- α-cristobalite SiO2(101) with single silanols (one OH per surface Si) at 4.9 per nm², reaction O-Ni(iPr-amd)* + H2O + H2O → O-Ni(OH)* + HiPr-amd + H2O (co-reactant's ligand exchange; following O-H* + Ni(iPr-amd)2 → O-Ni(iPr-amd)* + HiPr-amd; the grafted Ni is bonded to one O and one OH of the surface; iPr-amd = N,N'-diisopropylacetamidinato), A = 1.63 nm² per surface cell: r2SCAN+rVV10 (remark: not checked against measurements; the reference surface isn't in its lowest form; the reference surface relaxed to a lower form) coadsorption energy of the two molecules prior to reaction (negative when bound) -1.81 eV, energy of reaction between isolated reactants and isolated products 0.65 eV, reaction energy ΔE, separated reactants → adsorbed products (before desorption) -1.44 eV, E_des (both gaseous products together) 2.09 eV
- β-Si3N4(0001) terminated with 6.0 NH2/nm² and 6.0 NH/nm², etch step (*N)SiF3 + HF(g) + H2O(g) → *NH + H2O(g) + SiF4(g) (HF breaking the last Si-N back bond, with H2O as the proton's relay; once the site has reacted with 2 HF; the site also has a dative bond), surface area of 1.50 nm² per cell: ωB97M-V//r2SCAN+rVV10 with a CCSD(T) cluster correction (remark: not checked against measurements; a proton is already shared or passed in the adsorbed state; the reference surface relaxed to a lower form) coadsorption energy of the two molecules before reaction (negative = bound) -1.23 eV
- slab of Si(111) whose top-layer atoms are each capped with one H, etch step (*Si)GeH2(OH) + HF(g) + H2O(g) → *SiH + GeH2F(OH)(g) + H2O(g) (HF breaking the last Ge-Si back bond, with H2O as the proton's relay), simulation cell of 1.15 nm²: RPBE//r2SCAN+rVV10 (remark: not checked against measurements; the reference surface relaxed to a lower form) coadsorption energy E_coads of both reactant molecules (negative = bound) -0.50 eV, E(separated products) − E(separated reactants) -0.48 eV, energy of the adsorbed products relative to the separated reactants -0.39 eV, E_des (both gaseous products together) -0.09 eV